{"compound": "amorphous SiO2 with 4.1 OH/nm²", "system": "bis(tert-butylimido)bis(dimethylamido)molybdenum adsorbed on a full inhibitor layer of (dimethylamino)trimethylsilane (bound by SiMe3(NMe2) + H* → SiC3H9* + C2H7N; 2.8 per nm²), simulation cell cross-section 1.45 nm²", "method": "r²SCAN+rVV10", "remark": "not checked against measurements; one patch of a glass that a learned potential made; the slab has a lower form", "molecular ΔE_ads (negative for binding) [eV]": -0.67}
{"compound": "gaseous Ta(OEt)2", "system": "name: diethoxotantalum", "method": "binary-encounter-Bethe (BEB) theory on Hartree-Fock orbitals with an ωB97M-V threshold", "remark": "not checked against measurements; Hartree-Fock's electronic state may differ from DFT's; a ground state's spin is unsure", "total electron-impact ionization cross section at 8 eV [Å²]": 0.365, "total electron-impact ionization cross section at 10 eV [Å²]": 1.24, "total electron-impact ionization cross section at 12 eV [Å²]": 2.06, "total electron-impact ionization cross section at 15 eV [Å²]": 3.82, "total electron-impact ionization cross section at 20 eV [Å²]": 7.57, "total electron-impact ionization cross section at 30 eV [Å²]": 13.1}